ordered Sc3Ga0.25Al0.75 (P4/mmm) was studied in r²SCAN, where its nearest-neighbour Sc–Ga distance equals 3.11 angstrom, its minimum Sc–Sc interatomic distance equals 3.11 angstrom and its nearest-neighbour Sc–Al distance equals 3.13 angstrom.